| compound | space group | system | theory | true compressive stress (at 11% compressive strain) [GPa] | true compressive stress (at 12% compressive strain) [GPa] | true compressive stress (at 14% compressive strain) [GPa] |
|---|---|---|---|---|---|---|
| Al2O3 | R-3c | corundum-type, under uniaxial compressive stress along [2-1-10] | RPBE | 35.0 | 34.2 | 25.8 |